Within optB86b-vdW, a sheet of GeBi2S4 (space group R-3m) (1 layer) is found to have a valence band maximum below the vacuum level of 6.20 eV. The (1 0 0) surface plane of In2Al3P5 (indium aluminum phosphide) (space group C2) (8.9 Å slab) was studied in PBEsol+D3(BJ), where its valence band maximum below the vacuum level equals 4.55 eV. Within GGA-PBEsol, a (11-20)-oriented film of MgZn2P2 (magnesium zinc phosphide) (about 8 Å thick, orientation given in the ordered crystal's axes, with beryllium in place of the outermost zinc) is found to have a valence band maximum below the vacuum level of 4.94 eV. Within r2SCAN meta-GGA, the (1 1 0) surface plane of As2BaGe (space group I-42d) (15.8 Å slab) is found to have a valence band maximum below the vacuum level of 3.81 eV. The (0 1 0) surface plane of AuGaS2 (gold gallium sulfide) (space group Cc) (12.6 Å slab) was studied in EV93, where its valence band maximum below the vacuum level equals 5.45 eV. Within sX-LDA, the (1 0 0) surface plane of Ga5PSb4 (space group Imm2) (6.3 Å slab) is found to have a valence band maximum below the vacuum level of 5.22 eV. The (1 0 0) surface plane of Ca2CdBi2 intermetallic (space group Cmc21) (7.1 Å slab) was studied in r2SCAN meta-GGA, where its valence band maximum below the vacuum level equals 4.17 eV. A 2D slab of Br2CdFTl (space group P21/m) (2-layer-thick film) was studied in r2SCAN+rVV10, where its valence band maximum below the vacuum level equals 6.86 eV. Within r2SCAN meta-GGA, a sheet of Ag2WSe4 (space group I-42m) (1 layer) is found to have a valence band maximum below the vacuum level of 5.29 eV. Within N12-SX, the (0 0 1) surface plane of RaTe (radium telluride) (space group Fm-3m) (10.7 Å slab) is found to have a valence band maximum below the vacuum level of 4.48 eV. Within GGA-PBEsol, the (11-20) surface plane of GeSnSr2Zn2 (space group P-6m2) (8.9 Å slab) is found to have a valence band maximum below the vacuum level of 3.47 eV. Within HSE06 hybrid DFT, the (11-20) surface of AgInSe2 (space group R-3m) (9.9 Å film) is found to have a valence band maximum below the vacuum level of 5.19 eV. The (100) surface of Cu2CdSiS4 (space group I-42m) (10.8 Å film) was studied in HSE06 hybrid DFT, where its valence band maximum below the vacuum level equals 6.73 eV. Within HSE06 hybrid DFT, the (11-20) surface plane of PbS (lead sulfide) (space group P63/mmc) (8.1 Å slab) is found to have a valence band maximum below the vacuum level of 4.76 eV. In the lab, PbS (Fm-3m) shows an ionisation energy of 5 eV (photoemission threshold). The (110) surface of BeH2 (space group I-42d) (8.3 Å film) was studied in r2SCAN meta-GGA, where its valence band maximum below the vacuum level equals 7.88 eV. Within HISS+SOC, the (0 0 1) surface plane of SrSnF6 (strontium tin fluoride) (space group Fm-3m) (8.7 Å slab) is found to have a valence band maximum below the vacuum level of 11.82 eV.